Relaxed structures from a DFT study of the reaction O-Fe(C5H5)* + HCOOH → O-Fe(O2CH)* + CpH (co-reactant's ligand exchange; following O-H* + FeCp2 → O-Fe(C5H5)* + CpH; the grafted Fe is bonded to one O and one OH of the surface) on α-cristobalite SiO2(101) with 4.9 single silanols per nm²

They can include metastable forms and reference structures, such as a clean host or a free molecule. Learned potentials proposed many of the starting structures, and made any amorphous part.

A slab (C6FeH22O66Si32), relaxed in r2SCAN+rVV10 with the first 40 atoms held:
127
Lattice="12.8567 0 0 -2.0524 12.6918 0 0 0 25" pbc="T T F"
H 7.08 2.814 6
H 3.353 5.987 6
H -0.375 9.16 6
H 8.755 12.333 6
H 1.73 0.184 6.474
H 10.859 3.357 6.474
H 7.132 6.53 6.474
H 3.405 9.703 6.474
O 5.86 1.102 7.332
O 2.133 4.275 7.332
O 11.262 7.448 7.332
O 7.535 10.621 7.332
Si 6.589 2.542 7.355
Si 2.862 5.715 7.355
Si -0.866 8.888 7.355
Si 8.264 12.061 7.355
Si 2.254 0.295 7.843
O 9.267 0.518 7.774
Si 11.383 3.467 7.843
O 5.539 3.691 7.774
Si 7.656 6.64 7.843
O 1.812 6.864 7.774
Si 3.929 9.813 7.843
O 10.941 10.037 7.774
O 0 2.816 7.898
O 9.129 5.989 7.898
O 5.402 9.162 7.898
O 1.675 12.335 7.898
Si 5.232 0.017 8.345
O 2.383 1.84 8.29
Si 1.505 3.19 8.345
O 11.512 5.013 8.29
Si 10.634 6.363 8.345
O 7.785 8.186 8.29
Si 6.907 9.536 8.345
O 4.058 11.358 8.29
O 7.806 2.577 8.414
O 4.078 5.75 8.414
O 0.351 8.923 8.414
O 9.481 12.096 8.414
Si 9.104 1.717 8.857
O 10.406 2.674 8.865
Si 5.377 4.892 8.857
O 6.681 5.846 8.864
Si 1.65 8.068 8.857
O 2.956 9.019 8.862
Si 10.781 11.237 8.855
O -0.776 12.196 8.862
O 5.255 0.652 9.822
O 1.511 3.844 9.817
O 10.638 6.994 9.83
O 6.947 10.189 9.814
O 8.909 1.147 10.361
O 5.183 4.337 10.366
O 1.455 7.53 10.368
O 10.596 10.665 10.353
O 0.014 2.22 11.239
Si 0.815 3.628 11.249
O 5.453 8.532 11.199
Si 6.241 9.948 11.233
Si 4.562 0.451 11.259
O 9.164 5.364 11.276
Si 9.957 6.779 11.273
O 1.71 11.746 11.302
O 3.572 1.699 11.525
O 5.212 11.162 11.519
O -0.183 4.855 11.571
O 8.95 8.002 11.592
Si 9.354 1.356 11.907
Si 5.619 4.559 11.912
Si 1.9 7.778 11.91
Si 11.06 10.9 11.891
O 10.832 0.779 12.181
O 7.088 3.962 12.196
O 3.373 7.165 12.172
O -0.334 10.303 12.175
O -1.701 12.478 12.232
O 9.437 2.923 12.285
O 5.725 6.128 12.284
O 2.014 9.331 12.312
O 5.739 0.487 12.377
Si 12.384 1.162 12.378
O 1.976 3.65 12.377
Si 8.642 4.321 12.411
O 11.113 6.81 12.406
Si 4.926 7.526 12.366
O 7.38 9.98 12.38
Si 1.205 10.738 12.49
Si 3.291 2.769 12.706
Si -0.409 5.957 12.74
Si 8.714 9.131 12.734
Si 4.971 12.255 12.686
O 8.309 0.532 12.844
O 0.852 6.964 12.845
O 9.977 10.133 12.827
O 4.556 3.773 12.853
O -0.208 1.842 13.838
O 5.19 8.269 13.796
O 8.893 4.989 13.877
O 1.426 11.394 13.931
H 4.799 10.448 14.04
O 4.601 11.401 14.047
H 0.716 1.815 14.128
O 2.901 1.964 14.066
O -0.735 5.201 14.148
H 6.098 8.23 14.132
H 3.254 1.065 14.169
H 9.807 4.97 14.19
O 8.35 8.415 14.152
H -0.387 4.309 14.264
H 8.769 7.571 14.351
H 0.886 10.311 14.873
O 0.782 9.384 15.336
H 5.146 1.879 15.407
Fe 2.915 11.668 15.382
O 3.004 9.645 15.487
C 1.985 8.955 15.558
H 2.046 7.898 15.834
C 5.082 1.001 16.032
H 7.222 0.441 16.337
H 2.88 0.717 16.314
C 3.889 0.403 16.532
C 6.18 0.267 16.564
C 2.194 11.983 17.334
C 3.622 11.904 17.356
H 4.208 11.143 17.85
H 1.509 11.317 17.837

A slab (C6FeH22O66Si32), relaxed in r2SCAN+rVV10 with the first 40 atoms held:
127
Lattice="12.8567 0 0 -2.0524 12.6918 0 0 0 25" pbc="T T F"
H 7.08 2.814 6
H 3.353 5.987 6
H -0.375 9.16 6
H 8.755 12.333 6
H 1.73 0.184 6.474
H 10.859 3.357 6.474
H 7.132 6.53 6.474
H 3.405 9.703 6.474
O 5.86 1.102 7.332
O 2.133 4.275 7.332
O 11.262 7.448 7.332
O 7.535 10.621 7.332
Si 6.589 2.542 7.355
Si 2.862 5.715 7.355
Si -0.866 8.888 7.355
Si 8.264 12.061 7.355
Si 2.254 0.295 7.843
O 9.267 0.518 7.774
Si 11.383 3.467 7.843
O 5.539 3.691 7.774
Si 7.656 6.64 7.843
O 1.812 6.864 7.774
Si 3.929 9.813 7.843
O 10.941 10.037 7.774
O 0 2.816 7.898
O 9.129 5.989 7.898
O 5.402 9.162 7.898
O 1.675 12.335 7.898
Si 5.232 0.017 8.345
O 2.383 1.84 8.29
Si 1.505 3.19 8.345
O 11.512 5.013 8.29
Si 10.634 6.363 8.345
O 7.785 8.186 8.29
Si 6.907 9.536 8.345
O 4.058 11.358 8.29
O 7.806 2.577 8.414
O 4.078 5.75 8.414
O 0.351 8.923 8.414
O 9.481 12.096 8.414
Si 9.102 1.72 8.846
Si 5.381 4.894 8.848
O 10.409 2.67 8.866
O 6.681 5.85 8.863
Si 1.65 8.067 8.855
O 2.956 9.016 8.863
Si 10.776 11.237 8.854
O -0.777 12.192 8.865
O 5.266 0.642 9.831
O 1.539 3.791 9.845
O 10.676 7.008 9.821
O 6.925 10.178 9.825
O 8.872 1.148 10.337
O 5.209 4.32 10.349
O 10.543 10.674 10.349
O 1.457 7.5 10.357
O 9.264 5.295 11.209
O 5.489 8.508 11.245
O 1.762 11.649 11.226
Si 4.609 0.359 11.278
O 0.106 2.13 11.301
Si 0.906 3.538 11.304
Si 10.017 6.728 11.259
Si 6.276 9.923 11.276
O 3.597 1.584 11.612
O -0.105 4.749 11.644
O 8.972 7.904 11.61
O 5.26 11.121 11.641
Si 9.396 1.331 11.854
Si 5.709 4.539 11.873
Si 1.939 7.715 11.889
Si 11.067 10.819 11.876
O 10.856 0.66 12.007
O -0.319 10.194 12.014
O 7.181 3.926 12.117
O 3.41 7.082 12.114
O 9.558 2.888 12.256
O 5.808 6.101 12.258
O 2.047 9.263 12.309
O -1.695 12.373 12.329
O 5.773 0.392 12.402
Si 12.378 1.059 12.361
O 2.068 3.534 12.434
Si 8.734 4.273 12.356
O 11.177 6.745 12.387
Si 4.952 7.467 12.369
O 7.452 9.918 12.386
Si 1.197 10.654 12.401
Si 3.43 2.718 12.747
O 8.363 0.584 12.842
O 4.663 3.756 12.824
Si -0.354 5.896 12.758
O 0.907 6.901 12.843
Si 8.755 9.036 12.751
O 10.04 10.013 12.839
Si 5.058 12.256 12.781
O 12.517 1.797 13.813
O 8.963 4.973 13.814
O 5.115 8.135 13.846
O 1.345 11.401 13.792
H 9.873 4.95 14.143
H 3.193 1.056 14.241
O 3.364 2.014 14.224
O -0.71 5.203 14.191
H 6.019 8.241 14.17
O 8.413 8.315 14.172
H 8.688 7.397 14.271
H 4.453 10.756 14.31
O 4.935 11.59 14.259
H -0.27 4.37 14.389
H 12.356 1.266 14.596
H 0.086 8.513 14.807
H 2.771 8.255 14.912
H 4.725 2.043 15.247
Fe 1.637 10.767 15.541
C 2.147 8.756 15.636
C 0.729 8.882 15.592
O 5.521 1.743 15.773
O 2.213 12.609 15.89
C 5.331 0.494 16.085
H 6.2 0.014 16.539
C 0.314 9.625 16.73
C 2.61 9.431 16.802
H -0.7 9.916 16.96
H 3.639 9.512 17.122
C 1.472 9.97 17.474
H 1.49 10.571 18.371

A slab (C6FeH22O66Si32), relaxed in r2SCAN+rVV10 with the first 40 atoms held:
127
Lattice="12.8567 0 0 -2.0524 12.6918 0 0 0 25" pbc="T T F"
H 7.08 2.814 6
H 3.353 5.987 6
H -0.375 9.16 6
H 8.755 12.333 6
H 1.73 0.184 6.474
H 10.859 3.357 6.474
H 7.132 6.53 6.474
H 3.405 9.703 6.474
O 5.86 1.102 7.332
O 2.133 4.275 7.332
O 11.262 7.448 7.332
O 7.535 10.621 7.332
Si 6.589 2.542 7.355
Si 2.862 5.715 7.355
Si -0.866 8.888 7.355
Si 8.264 12.061 7.355
Si 2.254 0.295 7.843
O 9.267 0.518 7.774
Si 11.383 3.467 7.843
O 5.539 3.691 7.774
Si 7.656 6.64 7.843
O 1.812 6.864 7.774
Si 3.929 9.813 7.843
O 10.941 10.037 7.774
O 0 2.816 7.898
O 9.129 5.989 7.898
O 5.402 9.162 7.898
O 1.675 12.335 7.898
Si 5.232 0.017 8.345
O 2.383 1.84 8.29
Si 1.505 3.19 8.345
O 11.512 5.013 8.29
Si 10.634 6.363 8.345
O 7.785 8.186 8.29
Si 6.907 9.536 8.345
O 4.058 11.358 8.29
O 7.806 2.577 8.414
O 4.078 5.75 8.414
O 0.351 8.923 8.414
O 9.481 12.096 8.414
Si 9.102 1.719 8.847
Si 5.381 4.894 8.849
O 10.409 2.67 8.865
O 6.681 5.85 8.864
Si 1.65 8.067 8.855
O 2.956 9.016 8.862
Si 10.776 11.237 8.854
O -0.777 12.192 8.865
O 5.266 0.642 9.83
O 1.536 3.791 9.845
O 10.676 7.008 9.821
O 6.926 10.178 9.825
O 8.873 1.149 10.338
O 5.209 4.321 10.35
O 10.542 10.671 10.348
O 1.457 7.499 10.356
O 9.271 5.291 11.21
O 5.494 8.504 11.242
O 1.764 11.649 11.226
Si 4.611 0.359 11.278
O 0.107 2.13 11.306
Si 0.907 3.538 11.306
Si 10.02 6.725 11.26
Si 6.278 9.921 11.275
O 3.6 1.583 11.613
O -0.103 4.75 11.65
O 8.972 7.899 11.613
O 5.26 11.115 11.642
Si 9.399 1.328 11.855
Si 5.711 4.538 11.873
Si 1.942 7.715 11.887
Si 11.07 10.814 11.873
O 10.858 0.657 12.003
O -0.316 10.189 12.009
O 7.183 3.925 12.113
O 3.413 7.082 12.109
O 9.559 2.885 12.261
O 5.81 6.1 12.262
O 2.052 9.263 12.305
O -1.692 12.369 12.325
O 5.777 0.392 12.401
Si 12.381 1.054 12.361
O 2.072 3.536 12.432
Si 8.736 4.27 12.356
O 11.18 6.746 12.387
Si 4.955 7.466 12.367
O 7.455 9.916 12.384
Si 1.199 10.652 12.4
Si 3.432 2.717 12.748
O 8.366 0.578 12.842
O 4.667 3.753 12.826
Si -0.351 5.899 12.761
O 0.911 6.903 12.843
Si 8.756 9.033 12.75
O 10.044 10.008 12.838
Si 5.059 12.252 12.782
O 12.522 1.779 13.819
O 8.961 4.973 13.813
O 5.116 8.139 13.843
O 1.341 11.398 13.792
H 9.868 4.945 14.149
H 3.186 1.058 14.243
O 3.364 2.014 14.224
O -0.708 5.214 14.198
H 6.019 8.238 14.17
O 8.414 8.316 14.173
H 8.688 7.397 14.273
H 4.474 10.736 14.3
O 4.931 11.584 14.258
H -0.251 4.395 14.414
H 12.4 1.23 14.596
H 0.058 8.514 14.807
H 2.743 8.242 14.897
H 4.722 2.032 15.258
Fe 1.624 10.756 15.541
C 2.126 8.744 15.626
C 0.707 8.877 15.59
O 5.514 1.719 15.783
O 2.179 12.604 15.901
C 5.306 0.473 16.095
H 4.116 12.673 16.549
C 0.302 9.612 16.736
C 2.598 9.411 16.793
H -0.71 9.906 16.974
H 3.628 9.483 17.111
C 1.465 9.948 17.474
H 1.491 10.547 18.373

A slab (C6FeH22O66Si32, net moment 4 μB), relaxed in r2SCAN+rVV10 with the first 40 atoms held:
127
Lattice="12.8567 0 0 -2.0524 12.6918 0 0 0 25" pbc="T T F"
H 7.08 2.814 6
H 3.353 5.987 6
H -0.375 9.16 6
H 8.755 12.333 6
H 1.73 0.184 6.474
H 10.859 3.357 6.474
H 7.132 6.53 6.474
H 3.405 9.703 6.474
O 5.86 1.102 7.332
O 2.133 4.275 7.332
O 11.262 7.448 7.332
O 7.535 10.621 7.332
Si 6.589 2.542 7.355
Si 2.862 5.715 7.355
Si -0.866 8.888 7.355
Si 8.264 12.061 7.355
Si 2.254 0.294 7.843
O 9.266 0.518 7.774
Si 11.383 3.467 7.843
O 5.539 3.691 7.774
Si 7.656 6.64 7.843
O 1.812 6.864 7.774
Si 3.929 9.813 7.843
O 10.942 10.037 7.774
O 0 2.816 7.898
O 9.129 5.989 7.898
O 5.402 9.162 7.898
O 1.675 12.335 7.898
Si 5.232 0.017 8.345
O 2.383 1.84 8.29
Si 1.505 3.19 8.345
O 11.512 5.013 8.29
Si 10.634 6.363 8.345
O 7.785 8.186 8.29
Si 6.907 9.536 8.345
O 4.058 11.358 8.29
O 7.806 2.577 8.414
O 4.078 5.75 8.414
O 0.351 8.923 8.414
O 9.48 12.096 8.414
Si 9.107 1.719 8.854
O 10.407 2.676 8.865
Si 5.378 4.893 8.853
O 6.68 5.849 8.863
Si 1.651 8.065 8.853
O 2.952 9.022 8.862
Si 10.78 11.237 8.855
O -0.775 12.195 8.863
O 5.222 0.633 9.838
O 1.515 3.856 9.809
O 10.648 7.008 9.823
O 6.936 10.191 9.816
O 1.466 7.484 10.348
O 8.925 1.149 10.359
O 5.198 4.32 10.355
O 10.592 10.665 10.353
O 0.071 2.199 11.236
Si 0.829 3.631 11.244
O 5.428 8.568 11.22
Si 6.242 9.967 11.247
Si 4.567 0.465 11.301
O 9.171 5.382 11.255
Si 9.968 6.793 11.264
O 1.706 11.767 11.398
O 3.593 1.719 11.601
O -0.204 4.829 11.566
O 8.961 8.014 11.583
O 5.24 11.197 11.557
Si 9.401 1.382 11.892
Si 5.662 4.572 11.888
Si 1.92 7.725 11.886
Si 11.067 10.886 11.89
O 10.872 0.787 12.16
O 9.497 2.951 12.249
O 7.122 3.955 12.177
O 5.787 6.147 12.214
O 3.394 7.119 12.159
O 2.032 9.289 12.242
O -0.334 10.26 12.156
O -1.67 12.459 12.239
O 5.767 0.51 12.396
Si 12.427 1.152 12.377
O 1.996 3.695 12.36
Si 8.673 4.331 12.392
O 11.124 6.814 12.397
Si 4.941 7.513 12.358
O 7.387 9.979 12.389
Si 1.204 10.667 12.494
Si 3.315 2.843 12.734
Si -0.411 5.941 12.731
Si 8.721 9.129 12.737
Si 5.02 12.308 12.71
O 8.352 0.59 12.846
O 0.868 6.923 12.823
O 9.983 10.132 12.834
O 4.592 3.83 12.853
O -0.177 1.833 13.836
O 5.193 8.189 13.819
O 8.922 4.995 13.859
O 1.431 11.169 13.996
H 0.742 1.812 14.143
O 2.897 2.155 14.146
O -0.758 5.198 14.14
O 4.68 11.525 14.115
H 9.835 4.969 14.177
H 6.101 8.156 14.151
O 8.361 8.401 14.15
H 4.957 10.602 14.216
H -0.374 4.327 14.292
H 8.789 7.562 14.348
H 3.473 1.485 14.535
H 1.16 9.861 14.896
Fe 2.793 11.764 15.289
O 1.245 8.953 15.351
H 5.297 2.089 15.512
C 2.482 8.816 15.731
O 3.331 9.699 15.705
C 5.21 1.196 16.115
H 2.712 7.811 16.101
H 7.337 0.641 16.449
H 2.995 0.978 16.469
C 4.001 0.611 16.612
C 6.294 0.469 16.667
C 2.309 12.199 17.438
C 3.726 12.131 17.473
H 4.306 11.375 17.98
H 1.623 11.564 17.978

A slab (C5FeH20O64Si32, net moment 4 μB), relaxed in r2SCAN+rVV10 with the first 40 atoms held:
122
Lattice="12.8567 0 0 -2.0524 12.6918 0 0 0 25" pbc="T T F"
H 7.08 2.814 6
H 3.353 5.987 6
H -0.375 9.16 6
H 8.755 12.333 6
H 1.73 0.184 6.474
H 10.859 3.357 6.474
H 7.132 6.53 6.474
H 3.405 9.703 6.474
O 5.86 1.102 7.332
O 2.133 4.275 7.332
O 11.262 7.448 7.332
O 7.535 10.621 7.332
Si 6.589 2.542 7.355
Si 2.862 5.715 7.355
Si -0.866 8.888 7.355
Si 8.264 12.061 7.355
Si 2.254 0.294 7.843
O 9.266 0.518 7.774
Si 11.383 3.467 7.843
O 5.539 3.691 7.774
Si 7.656 6.64 7.843
O 1.812 6.864 7.774
Si 3.929 9.813 7.843
O 10.942 10.037 7.774
O 0 2.816 7.898
O 9.129 5.989 7.898
O 5.402 9.162 7.898
O 1.675 12.335 7.898
Si 5.232 0.017 8.345
O 2.383 1.84 8.29
Si 1.505 3.19 8.345
O 11.512 5.013 8.29
Si 10.634 6.363 8.345
O 7.785 8.186 8.29
Si 6.907 9.536 8.345
O 4.058 11.358 8.29
O 7.806 2.577 8.414
O 4.078 5.75 8.414
O 0.351 8.923 8.414
O 9.48 12.096 8.414
Si 9.106 1.721 8.849
O 10.407 2.676 8.864
Si 5.376 4.89 8.854
O 6.678 5.848 8.864
Si 1.651 8.066 8.859
O 2.955 9.019 8.862
Si 10.78 11.238 8.853
O -0.777 12.195 8.863
O 5.271 0.671 9.814
O 1.523 3.829 9.826
O 10.649 7.006 9.824
O 6.905 10.17 9.832
O 5.185 4.296 10.345
O 10.574 10.667 10.35
O 8.925 1.146 10.351
O 1.467 7.513 10.366
Si 4.547 0.413 11.227
O 0.035 2.2 11.248
O 9.148 5.379 11.238
O 1.723 11.69 11.172
Si 0.847 3.603 11.269
Si 9.961 6.781 11.26
O 5.451 8.533 11.289
Si 6.242 9.943 11.281
O 3.534 1.631 11.531
O -0.149 4.831 11.596
O 8.96 8.006 11.586
O 5.234 11.165 11.622
Si 9.394 1.39 11.881
Si 5.633 4.509 11.888
Si 1.912 7.752 11.911
Si 11.064 10.886 11.88
O -0.327 10.275 12.114
O 10.851 0.771 12.171
O 9.504 2.958 12.236
O 7.113 3.921 12.156
O 5.733 6.079 12.239
O 3.375 7.128 12.19
O -1.683 12.457 12.24
O 2.029 9.313 12.287
O 5.706 0.455 12.368
Si 12.404 1.144 12.384
O 2 3.595 12.406
Si 8.655 4.325 12.374
O 11.113 6.785 12.396
Si 4.931 7.469 12.409
O 7.408 9.984 12.404
Si 1.212 10.715 12.389
Si 3.317 2.705 12.726
Si -0.404 5.946 12.745
Si 8.735 9.119 12.742
Si 4.995 12.335 12.706
O 8.321 0.62 12.826
O 4.585 3.709 12.828
O 0.845 6.965 12.845
O 10.004 10.115 12.837
O 8.895 4.996 13.841
O 1.482 11.489 13.76
O -0.206 1.809 13.852
O 5.201 8.087 13.889
H 3.24 0.958 14.119
O 3.001 1.9 14.105
H 0.705 1.764 14.176
H 9.805 4.959 14.168
O -0.753 5.214 14.16
H 6.125 8.088 14.173
O 8.383 8.39 14.157
O 4.665 11.667 14.188
H -0.346 4.359 14.334
H 8.784 7.531 14.33
H 5.343 11.114 14.592
Fe 2.747 11.088 15.093
H 2.751 8.205 15.811
C 2.846 9.171 16.282
H 5.05 9.443 16.374
C 4.064 9.827 16.594
H 0.73 9.785 16.652
C 1.785 10.001 16.738
C 3.763 11.064 17.207
C 2.351 11.187 17.292
H 4.478 11.804 17.534
H 1.81 12.006 17.739

A slab (CFeH16O66Si32, net moment 4 μB), relaxed in r2SCAN+rVV10 with the first 40 atoms held:
116
Lattice="12.8567 0 0 -2.0524 12.6918 0 0 0 25" pbc="T T F"
H 7.08 2.814 6
H 3.353 5.987 6
H -0.375 9.16 6
H 8.755 12.333 6
H 1.73 0.184 6.474
H 10.859 3.357 6.474
H 7.132 6.53 6.474
H 3.405 9.703 6.474
O 5.86 1.102 7.332
O 2.133 4.275 7.332
O 11.262 7.448 7.332
O 7.535 10.621 7.332
Si 6.589 2.542 7.355
Si 2.862 5.715 7.355
Si -0.866 8.888 7.355
Si 8.264 12.061 7.355
Si 2.254 0.295 7.843
O 9.267 0.518 7.774
Si 11.383 3.467 7.843
O 5.539 3.691 7.774
Si 7.656 6.64 7.843
O 1.812 6.864 7.774
Si 3.929 9.813 7.843
O 10.941 10.037 7.774
O 0 2.816 7.898
O 9.129 5.989 7.898
O 5.402 9.162 7.898
O 1.675 12.335 7.898
Si 5.232 0.017 8.345
O 2.383 1.84 8.29
Si 1.505 3.19 8.345
O 11.512 5.013 8.29
Si 10.634 6.363 8.345
O 7.785 8.186 8.29
Si 6.907 9.536 8.345
O 4.058 11.358 8.29
O 7.806 2.577 8.414
O 4.078 5.75 8.414
O 0.351 8.923 8.414
O 9.481 12.096 8.414
Si 9.104 1.719 8.849
O 10.409 2.672 8.865
Si 5.379 4.894 8.854
O 6.682 5.848 8.863
Si 1.65 8.068 8.857
O 2.956 9.018 8.861
Si 10.778 11.235 8.853
O -0.779 12.196 8.863
O 5.276 0.654 9.826
O 1.51 3.791 9.846
O 10.657 7.003 9.823
O 6.927 10.185 9.819
O 8.893 1.145 10.344
O 10.566 10.652 10.343
O 5.195 4.337 10.36
O 1.457 7.511 10.36
Si 4.55 0.385 11.236
O 9.235 5.31 11.234
O 5.486 8.495 11.215
O 1.694 11.684 11.175
O 0.034 2.181 11.331
Si 0.851 3.58 11.3
Si 9.986 6.745 11.262
Si 6.258 9.918 11.256
O 3.58 1.638 11.562
O -0.129 4.816 11.632
O 8.945 7.933 11.596
O 5.222 11.111 11.601
Si 9.358 1.334 11.881
Si 5.675 4.544 11.895
Si 1.929 7.756 11.895
Si 11.059 10.831 11.877
O 10.818 0.683 12.115
O 7.148 3.941 12.133
O 3.396 7.121 12.13
O -0.329 10.227 12.088
O 9.505 2.891 12.28
O 5.764 6.104 12.3
O 2.049 9.312 12.277
O -1.712 12.402 12.266
O 5.688 0.364 12.41
Si 12.358 1.077 12.383
O 2.013 3.562 12.432
Si 8.699 4.288 12.382
O 11.142 6.786 12.392
Si 4.941 7.491 12.373
O 7.418 9.942 12.381
Si 1.199 10.696 12.401
Si 3.373 2.74 12.728
Si 8.727 9.062 12.741
O 8.295 0.559 12.82
O 4.627 3.739 12.83
Si -0.377 5.958 12.759
O 0.884 6.958 12.844
O 10.006 10.046 12.827
Si 5.002 12.226 12.751
O 8.934 4.985 13.836
O 5.148 8.225 13.816
O 1.419 11.443 13.779
O -0.248 1.748 13.86
O 3.206 1.953 14.163
H 9.84 4.952 14.174
O -0.735 5.262 14.19
H 6.047 8.206 14.173
O 8.364 8.347 14.158
H 4.711 10.547 14.212
O 4.707 11.514 14.188
H 8.724 7.468 14.321
H 2.295 1.774 14.426
Fe 4.551 0.078 14.528
H -0.19 4.526 14.479
H 12.244 1.273 14.611
O 5.947 1.444 15.166
C 5.447 1.395 16.332
O 4.48 0.641 16.594
H 5.875 2.033 17.118

A slab (CFeH16O66Si32, net moment 4 μB), relaxed in r2SCAN+rVV10 with the first 40 atoms held:
116
Lattice="12.8567 0 0 -2.0524 12.6918 0 0 0 25" pbc="T T F"
H 7.08 2.814 6
H 3.353 5.987 6
H -0.375 9.16 6
H 8.755 12.333 6
H 1.73 0.184 6.474
H 10.859 3.357 6.474
H 7.132 6.53 6.474
H 3.405 9.703 6.474
O 5.86 1.102 7.332
O 2.133 4.275 7.332
O 11.262 7.448 7.332
O 7.535 10.621 7.332
Si 6.589 2.542 7.355
Si 2.862 5.715 7.355
Si -0.866 8.888 7.355
Si 8.264 12.061 7.355
Si 2.254 0.294 7.843
O 9.266 0.518 7.774
Si 11.383 3.467 7.843
O 5.539 3.691 7.774
Si 7.656 6.64 7.843
O 1.812 6.864 7.774
Si 3.929 9.813 7.843
O 10.942 10.037 7.774
O 0 2.816 7.898
O 9.129 5.989 7.898
O 5.402 9.162 7.898
O 1.675 12.335 7.898
Si 5.232 0.017 8.345
O 2.383 1.84 8.29
Si 1.505 3.19 8.345
O 11.512 5.013 8.29
Si 10.634 6.363 8.345
O 7.785 8.186 8.29
Si 6.907 9.536 8.345
O 4.058 11.358 8.29
O 7.806 2.577 8.414
O 4.078 5.75 8.414
O 0.351 8.923 8.414
O 9.48 12.096 8.414
Si 9.107 1.72 8.853
O 10.407 2.676 8.865
Si 5.379 4.895 8.854
O 6.681 5.85 8.862
Si 1.65 8.063 8.852
O 2.952 9.02 8.863
Si 10.778 11.236 8.854
O -0.776 12.193 8.863
O 5.216 0.641 9.84
O 1.52 3.837 9.819
O 10.654 7.011 9.821
O 6.951 10.186 9.818
O 1.463 7.462 10.338
O 10.566 10.656 10.344
O 8.929 1.149 10.358
O 5.203 4.341 10.362
O 0.073 2.176 11.249
O 9.198 5.355 11.24
O 5.442 8.543 11.202
Si 6.258 9.938 11.242
Si 4.543 0.437 11.296
Si 0.847 3.6 11.261
Si 9.98 6.773 11.261
O 1.681 11.734 11.313
O -0.18 4.806 11.584
O 8.957 7.979 11.591
O 5.25 11.163 11.555
O 3.592 1.685 11.663
Si 9.41 1.371 11.89
Si 5.671 4.577 11.896
Si 1.926 7.707 11.871
Si 11.058 10.857 11.877
O 3.402 7.103 12.138
O -0.345 10.212 12.099
O 10.875 0.765 12.161
O 7.135 3.958 12.163
O 2.046 9.275 12.202
O -1.669 12.425 12.239
O 9.502 2.934 12.266
O 5.8 6.149 12.259
O 5.743 0.43 12.402
Si 12.434 1.121 12.385
O 2.002 3.645 12.385
Si 8.686 4.322 12.387
O 11.137 6.796 12.392
Si 4.941 7.51 12.355
O 7.391 9.951 12.396
Si 1.187 10.637 12.425
Si -0.396 5.929 12.735
Si 8.725 9.096 12.743
Si 5.03 12.286 12.687
O 8.349 0.575 12.833
Si 3.339 2.828 12.795
O 0.878 6.92 12.824
O 9.985 10.1 12.831
O 4.608 3.831 12.851
O 8.935 5.004 13.846
O 5.178 8.246 13.801
O -0.174 1.784 13.851
O 1.418 11.195 13.894
O 4.728 11.471 14.112
H 0.731 1.736 14.19
O 2.982 2.208 14.241
H 9.848 4.968 14.168
O -0.751 5.209 14.153
H 6.071 8.146 14.161
O 8.366 8.369 14.157
H 5.103 10.577 14.157
H 8.762 7.508 14.33
H -0.316 4.373 14.352
H 3.696 1.857 14.805
Fe 2.798 11.619 15.006
O 4.988 1.013 15.633
C 5.355 0.536 16.74
O 3.378 11.977 16.912
H 5.623 1.207 17.566

A slab (CFeH16O66Si32, net moment 4 μB), relaxed in r2SCAN+rVV10 with the first 40 atoms held:
116
Lattice="12.8567 0 0 -2.0524 12.6918 0 0 0 25" pbc="T T F"
H 7.08 2.814 6
H 3.353 5.987 6
H -0.375 9.16 6
H 8.755 12.333 6
H 1.73 0.184 6.474
H 10.859 3.357 6.474
H 7.132 6.53 6.474
H 3.405 9.703 6.474
O 5.86 1.102 7.332
O 2.133 4.275 7.332
O 11.262 7.448 7.332
O 7.535 10.621 7.332
Si 6.589 2.542 7.355
Si 2.862 5.715 7.355
Si -0.866 8.888 7.355
Si 8.264 12.061 7.355
Si 2.254 0.294 7.843
O 9.266 0.518 7.774
Si 11.383 3.467 7.843
O 5.539 3.691 7.774
Si 7.656 6.64 7.843
O 1.812 6.864 7.774
Si 3.929 9.813 7.843
O 10.942 10.037 7.774
O 0 2.816 7.898
O 9.129 5.989 7.898
O 5.402 9.162 7.898
O 1.675 12.335 7.898
Si 5.232 0.017 8.345
O 2.383 1.84 8.29
Si 1.505 3.19 8.345
O 11.512 5.013 8.29
Si 10.634 6.363 8.345
O 7.785 8.186 8.29
Si 6.907 9.536 8.345
O 4.058 11.358 8.29
O 7.806 2.577 8.414
O 4.078 5.75 8.414
O 0.351 8.923 8.414
O 9.48 12.096 8.414
Si 9.107 1.72 8.853
O 10.407 2.676 8.865
Si 5.379 4.895 8.854
O 6.681 5.85 8.862
Si 1.65 8.064 8.852
O 2.952 9.02 8.863
Si 10.778 11.236 8.854
O -0.776 12.193 8.863
O 5.216 0.64 9.84
O 1.52 3.835 9.82
O 10.653 7.011 9.821
O 6.954 10.185 9.817
O 1.462 7.464 10.339
O 10.565 10.656 10.345
O 8.928 1.15 10.358
O 5.203 4.342 10.362
O 0.073 2.174 11.249
O 9.2 5.353 11.239
O 5.442 8.542 11.199
Si 6.259 9.938 11.24
Si 4.543 0.434 11.297
Si 0.847 3.598 11.262
Si 9.981 6.772 11.261
O 1.679 11.732 11.312
O -0.18 4.805 11.585
O 8.956 7.977 11.591
O 5.251 11.163 11.551
O 3.593 1.684 11.663
Si 9.408 1.37 11.891
Si 5.67 4.578 11.896
Si 1.925 7.708 11.872
Si 11.057 10.856 11.877
O 3.402 7.104 12.137
O -0.346 10.211 12.099
O 10.873 0.764 12.161
O 7.135 3.959 12.163
O 2.045 9.275 12.205
O -1.671 12.424 12.241
O 9.5 2.934 12.27
O 5.8 6.15 12.259
O 5.742 0.425 12.404
Si 12.432 1.12 12.385
O 2.002 3.642 12.386
Si 8.686 4.322 12.387
O 11.137 6.796 12.391
Si 4.94 7.511 12.354
O 7.39 9.949 12.396
Si 1.185 10.637 12.426
Si -0.396 5.929 12.735
Si 8.724 9.094 12.744
Si 5.03 12.283 12.687
O 8.347 0.574 12.833
Si 3.339 2.827 12.795
O 0.878 6.919 12.824
O 9.984 10.098 12.831
O 4.607 3.832 12.851
O 8.934 5.007 13.846
O 5.178 8.249 13.799
O -0.177 1.783 13.851
O 1.415 11.201 13.893
H 5.106 10.564 14.145
O 4.733 11.46 14.108
H 0.727 1.733 14.192
O 2.987 2.207 14.242
H 9.846 4.97 14.168
O -0.751 5.208 14.153
H 6.07 8.147 14.16
O 8.366 8.366 14.157
H -0.318 4.371 14.35
H 8.756 7.502 14.325
H 3.703 1.853 14.8
Fe 2.803 11.604 15.003
O 5.007 1.005 15.615
C 5.363 0.531 16.726
O 3.376 11.972 16.904
H 5.632 1.202 17.551
